Calculated properties

second transition state for breaking the Si-N bond between SiH(OH)₂ and NHSiH₃ by the OH⁻ anion with the N(CH₃)₄⁺ cation in water, in a cluster model of silicon nitride, 3 further explicit waters, etchant at 1 mol/L, its parts already together, associative path; at this point: Si-N breaks and 2 H transfers by ωB97M-V/SMD//B3LYP-D4 -> WBI of the Si–N bond to the leaving group 0.46, partial charge on the central Si from IAO population analysis 1.59 e, IAO charge q(N) of the leaving atom -1.07 e
zinc-blende SiGe, B on the Ge site next to P on the Si site, an ordered alloy, charge 0, C3v symmetry, local vibrational mode: the 3rd highest of 5, 2-fold degenerate, in a phonon gap by PBEsol at r²SCAN's lattice (remark: its lab check passed, but had no case like this) -> harmonic vibrational frequency (64-site supercell, single k-point) 318 cm^-1
near-interface O vacancy with 2 N substituted for 2 O beside it, for amorphous HfO₂ on amorphous In₂O₃, 2.4 Å into the amorphous In2O3 from interface 1 by HSE06 (remark: one site in one model; the defect moves or rebonds away from this site; this method missed its lab check) -> isotropic part of the 14N hyperfine tensor at the atom with the largest spin, charge state +5 44.3 MHz
amorphous LaAlO₃ network, one Kr atom by PBE0-D3(BJ) on r²SCAN+rVV10 geometries (remark: not checked against measurements; a learned potential made the glass; in some cells a lower path may be missing, or the energy may include a settling of the glass, or what the saddle joins is unconfirmed, or the barrier is only a lower bound for its path, or counted from a lower form of the glass) -> migration barrier from the lowest-energy site to the highest saddle point on the most favorable path through the glass, median across 5 simulation cells 2.96 eV
clean (100) facet of the cubic polymorph of TaN (distorted structure), surface Ta atom (bonded to 5 N, and to C of the adsorbate; 0.6 Å below the adsorbate-free surface's top heavy atom; one of 2 alike) beside intact adsorbed benzene, coverage 0.65 per nm² by RPBE ΔSCF on r²SCAN+rVV10 geometries (remark: its lab check passed, but had no case like this; the thin slab distorts; the surface is metastable, as it has a lower form; the slab is probably too thin, so it may be 0.4 eV off) -> binding energy offset of the tantalum 4f7/2 photoemission peak from the substrate's own peak -0.25 eV
loss of H⁺ from [Fe(C₁₀H₁₂N₂O₈)(H₂O)]⁻ to give [Fe(C₁₀H₁₂N₂O₈)(OH)]²⁻ in aqueous solution, ligand, in any protonation state: ethylenediaminetetraacetate by ωB97M-V/SMD//B3LYP-D4 with no outer waters and a literature proton hydration energy (remark: this method missed its lab check; the method's mean absolute error on like measurements is 4.1 log units) -> acid dissociation exponent at 25 °C 11.2, standard Gibbs energy of reaction (ΔrG°) at 25 °C 63.8 kJ/mol
diamond cubic Si [Fd3̄m], substitutional Bi impurity next to a F interstitial defect, net spin 0 μB at charge +2 and 1 μB at charge +1 by HISS (remark: one charge is never the lowest (negative U); the pair isn't bound at some charges; from an extrapolated curve; such values missed their lab check) -> E(q = +1, Req of q = +2) − E(q = +1, Req of q = +1) 0.10 eV, SHR in charge state +1, from the geometry of charge state +2 6.6
short-circuited Cu(001)/PbTiO₃(001)/Cu(001) capacitor with a tetragonal P4mm film, 16 cation planes thick, ending in TiO2 below and PbO above, fcc Cu strained to fit the film, abrupt single-domain model, polarized toward the top interface, reached by spontaneous reversal from the opposite polarity, planes counted from the interface that the polarization points away from by r²SCAN+rVV10 (remark: not checked against measurements; the electrode is strained by up to 8.7%) -> local cation–anion polar displacement normal to the interface at cation plane 7 0.29 Å, local cation–anion polar displacement normal to the interface at cation plane 8 0.39 Å, local cation–anion polar displacement normal to the interface at cation plane 9 0.29 Å, local cation–anion polar displacement normal to the interface at cation plane 10 0.39 Å, local cation–anion polar displacement normal to the interface at cation plane 11 0.29 Å, local cation–anion polar displacement normal to the interface at cation plane 12 0.39 Å
CH₂CCH* dissociation to CHCCH* + H* on the RuAl(110) surface exposing both Al and Ru by RPBE//rev-vdW-DF2 -> activation energy from the adsorbed reactant 0.81 eV
SiH₃ on Ni/Si-terminated NiSi(111) with 1.3 iPr-amd nm⁻² preadsorbed, 1.54 nm² cell, iPr-amd: N,N'-diisopropylacetamidinate by rev-vdW-DF2 (remark: this method missed its lab check on clean surfaces; the clean surface's cell may differ in width) -> weakening of adsorption relative to the clean surface (positive if weaker) 0.12 eV
interstitial fluorine in low-density amorphous InGaZnO₄ (4.75 g/cm³), at a site where it rests at charge -1 as a fluoride ion, with F bonded to Zn at 1.96 Å, Zn at 2.29 Å, Fermi level at the conduction band minimum, against ½F2 by HSE06 (relaxed in HSE06) (remark: a learned potential made the glass; not checked against measurements; one site in one model) -> E_form, charge state -1 -3.66 eV
Si₃H₈(ads) → SiH₃SiH₂SiH₂(ads) + H(ads) over O-precovered (12.3 per nm²) Ru/Si-terminated RuSi(110) of the CsCl type, 0.97 nm² cell by optB88-vdW//rev-vdW-DF2 (remark: the same calculation in rev-vdW-DF2 missed its lab check on clean surfaces' barriers; the surface itself rearranges; an adsorbed state may be short-lived; the layer rearranges into a lower form than its reference; the layer has a lower arrangement that the search missed; counts from the reactant's rearranged layer; the search may have missed a lower arrangement of the layer; may include a further rebuilding of the surface) -> reverse activation barrier from the separately adsorbed products 0.50 eV
H diffusion along the coincidence interface of Ru(0001) with Ti(0001), matched at 16:13 surface cells, rotated by 13.9°, Ti strained by 2.2% and 2.2% by r2SCAN (remark: this method missed its lab check; an idealized interface; metastable, as the host can rebuild around the defect; the defect probably lies lower away from the interface) -> energy of the segregated solute minus that at its most stable site in bulk Ru -0.57 eV
amorphous Al₂O₃ with 7.2 OH groups/nm², surface Al atom (bonded to 5 O, and to O of the adsorbate; 1.9 Å below the adsorbate-free surface's top heavy atom) beside intact adsorbed SiPh(OMe)3, coverage 0.45 per nm² by HSE06 ΔSCF on r²SCAN+rVV10 geometries (remark: its lab check passed, but had no case like this; one small patch, and a learned potential made the glass; the surface is metastable, as it has a lower form; its calibration, in a metal, may not carry over) -> binding energy Eb of the aluminum 2p3/2 level with respect to the vacuum level of the surface without adsorbates (calibrated to one measured line) 79.95 eV
gaseous GeHCl, name: chlorogermylene by binary-encounter-Bethe (BEB) theory on G0W0 levels//ωB97X-D3(BJ) (remark: this method missed its lab check) -> maximum total EI cross section 7.91 Å²
Al₃Ru₂ [I4/mmm], Ir on the Al site, the lowest of the inequivalent sites by optB86b-vdW on r²SCAN geometries (remark: not checked against measurements) -> defect formation energy of dissolved Ir, chemical potentials fixed by bulk Ir and bulk Al 1.92 eV
pristine iridium (111) substrate, Ta atom (bonded to 5 F, and to Ir of the surface) of intact adsorbed TaF5, coverage 0.98 per nm² by r²SCAN+rVV10 -> shortest Ta–F bond length 1.86 Å, Ta-F bond length (max) 2.01 Å, length of the Ta-Ir bond to the substrate 2.72 Å, height above the topmost non-hydrogen atom of the adsorbate-free surface 2.7 Å
amorphous In-Ga-Zn oxide (In:Ga:Zn = 2:3:1), O atom (of a hydroxyl; neighbours Zn at 2.02 Å (which has 4 O), In at 2.19 Å (6 O), In at 2.25 Å (6 O); H at 1.017 Å; 1.02 Å from the defect) at interstitial H (charge +1; as a hydroxyl; nearest metals Ga at 2.5 Å, In at 2.6 Å, Zn at 2.7 Å, In at 2.8 Å and Ga at 2.8 Å) by HSE06 on r²SCAN geometries (remark: such values missed their lab check; a learned potential made the glass) -> nuclear quadrupole coupling constant C_Q of ¹⁷O -3.49 MHz, EFG asymmetry parameter η 0.42
interstitial Co in amorphous ZrSiO₄, charge +3, mean over cells' lowest sites by r2SCAN (remark: this method missed its lab check; a learned potential made the glass) -> NN distance around Co 1.75 Å
polar orthorhombic (Pca21) HfO2 with Al on 6.25% of the cation sites and Ta on 6.25% of the cation sites, (001) film at -2% biaxial strain, one quasi-random Hf28Al2Ta2O64 cell, uniform polarization reversal through the tetragonal structure by HSE06 on r²SCAN+rVV10 geometries -> calculated band gap Eg (at the transition state) 5.5 eV
bare (100)-oriented TiC surface, ordered monolayer of the carboxylic acid C13H26O2 (R-COOH → RCOO* + ½ H2, R = dodecyl) by BEEF-vdW on rev-vdW-DF2 geometries (remark: not checked against measurements; a small difference, which magnifies errors) -> differential reaction energy per molecule from 3.57 to 4.29 molecules/nm² (negative = favorable) -1.7 eV, differential reaction energy per molecule from 4.29 to 5.36 molecules/nm² (negative = favorable) 0.0 eV
C [Fd-3m], Ag on C's site, net spin 2 μB at charge -1 and 1 μB at charge -2 by r2SCAN (remark: the spin is unsure; the carrier changes its orbital on the way; such barriers missed their lab check, and real ones can be far lower) -> Marcus electron-capture barrier, q = -1 0.27 eV
h-BN, O on the N site next to O on the N site, at the measured lattice, charge -1, spin 1/2, about C1 symmetry, nucleus: B with 2 N at 1.45 to 1.48 Å and 1 B at 1.63 Å, 1.63 Å from the atom with the most spin by r²SCAN on HSE06 geometries -> ¹¹B nuclear quadrupole coupling eQV_zz/h 3.27 MHz, Voronoi spin population of the atom 0.212 electrons
the reaction Co(CH3C(O)CC(CH3)O)(acac)2* → Co(acac)2* + CH3C(O)CC(CH3)O* on Co/Si-terminated CoSi2(110), acac: acetylacetonate by optB88-vdW//rev-vdW-DF2 (remark: this method puts whole depositions too far uphill; the surface itself rearranges) -> ΔrE for separately adsorbed species -0.90 eV
H-terminated Ge(100)-(2×1), one H per dimer atom, after substituting Cl for 6.3 H per nm², removal of one surface atom as GeCl(g), 1.28 nm² cell by HSE06//r²SCAN+rVV10 (remark: not checked against measurements; an upper bound) -> ΔE_removal at the most favorable site found, with any ligands drawn from the surface 4.50 eV
ZB InP, Na on the In site, charge -1, spin 1/2, about C3v symmetry, nucleus: P with 3 In at 2.55 to 2.56 Å and 1 Na at 2.79 Å, with the most spin by r²SCAN on HSE06 geometries (remark: the isotropic part lacks core polarization) -> isotropic ³¹P hyperfine coupling constant 201 MHz, b(³¹P) (A∥ = a + 2b) 193 MHz
baddeleyite (ZrO₂), vanadium on the Zr site, net spin 1 μB at charge +2 and 0 μB at charge +1 by DD-r²SCAN (remark: the same atoms are lower as another defect) -> ΔQ in the one-dimensional configuration coordinate diagram (+2/+1) 2.55 amu^½ Å, maximum atomic displacement between charge states +2 and +1 0.16 Å
gas-phase ion-pair formation e⁻ + ScCl2(NEt2) → ScCl(NEt2)⁺ + Cl⁻ + e⁻ by CCSD(T)//ωB97X-D3(BJ) (remark: not checked against measurements) -> thermochemical onset at 0 K 7.60 eV
Si2CN4 [Aea2], interstitial Ta by r²SCAN with HSE06 band edges + a polaron self-interaction correction (remark: a lower state may be missing; such peaks were too low in GaN) -> luminescence peak if a centre of charge 0 captures an electron radiatively 1.95 eV
equilibrium [Mg(H₂O)₆]²⁺ + C₁₀H₁₂N₂O₈⁴⁻ ⇌ [Mg(C₁₀H₁₂N₂O₈)(H₂O)]²⁻ + 5 H₂O in aqueous solution, ligand, in any protonation state: ethylenediaminetetraacetate by r²SCAN-D4/SMD//B3LYP-D4 with no outer waters (remark: the same calculation in ωB97M-V/SMD missed its lab check; the method's mean absolute error on like measurements is 10.1 log units) -> lg K for complex formation at 25 °C 33.4
CH₂CHCH₂* + O* -> CH₂CCH₂* + OH* on Pt (111) by r²SCAN+rVV10//rev-vdW-DF2 (remark: the same calculation in rev-vdW-DF2 missed its lab check) -> reaction barrier referenced to the separately adsorbed reactants 1.71 eV
SiC [F4̄3m], Na interstitial at the perfect screw (0°) dislocation, Burgers vector 1/2⟨110⟩, line along ⟨110⟩, core structure: glide set, reconstructed with a double period, one defect per 12.3 Å of line by r2SCAN -> dNN(Na) at the dislocation core, q = +1 2.16 Å, net atomic charge of Na at the dislocation core from Löwdin population analysis, charge state +1 0.80 e, distance from the dislocation core center to the most stable site, q = +1 1.0 Å, excess Voronoi volume of its most stable site in the clean dislocation core, for charge state +1 5.2 %